Calculated properties

Crystal  System  Method  Remark  Result
amorphous In-Zn oxide (In:Zn = 1:3)  O atom (of those within 4 Å) whose 1s level changes most at an O vacancy (charge 0)  HSE06 on r²SCAN geometries  such values missed their lab check; a learned potential made the glass; most sites may ionize in a larger cell; some sites aren't minima in HSE06; some sites include a lasting rearrangement of the glass  size of the quadrupole coupling C_Q of ¹⁷O (mean over the 3 sites where it's bonded to 4 Zn) 2.38 MHz
amorphous In-Ga-O with In:Ga = 3:1  hydroxyl's O at interstitial H (charge -1; with two electrons trapped on metals)  HSE06 on r²SCAN geometries  such values missed their lab check; a learned potential made the glass; most sites may ionize in a larger cell; some sites aren't minima in HSE06; some sites include a lasting rearrangement of the glass; most sites are probably less stable than at charge +1  size of the quadrupole coupling C_Q of ¹⁷O (mean over 15 sites) 5.57 MHz; size of the quadrupole coupling C_Q of ¹⁷O (lowest of 15 sites) 1.40 MHz; size of the quadrupole coupling C_Q of ¹⁷O (highest of 15 sites) 7.36 MHz; scatter (1σ) of the size of the quadrupole coupling C_Q of ¹⁷O (over 15 sites) 1.48 MHz; size of the quadrupole coupling C_Q of ¹⁷O (mean over the 6 sites where it's bonded to 2 In) 6.17 MHz; size of the quadrupole coupling C_Q of ¹⁷O (mean over the 5 sites where it's bonded to 3 In) 4.25 MHz
amorphous InGaZnO4 (cooled at 3 K/ps)  hydroxyl's O at an O vacancy holding two H (charge +2)  r2SCAN  such values missed their lab check; a learned potential made the glass; some sites include a lasting rearrangement of the glass  size of the quadrupole coupling C_Q of ¹⁷O (mean over 7 sites) 5.45 MHz; size of the quadrupole coupling C_Q of ¹⁷O (lowest of 7 sites) 4.13 MHz; size of the quadrupole coupling C_Q of ¹⁷O (highest of 7 sites) 6.85 MHz; scatter (1σ) of the size of the quadrupole coupling C_Q of ¹⁷O (over 7 sites) 0.85 MHz
In-Ga-Zn oxide (amorphous, 1:3:2 metal atomic ratio)  hydroxyl's O at interstitial H (charge +1)  r2SCAN  such values missed their lab check; a learned potential made the glass  size of the quadrupole coupling C_Q of ¹⁷O (mean over the 3 sites where it's bonded to 1 In and 2 Zn) 5.13 MHz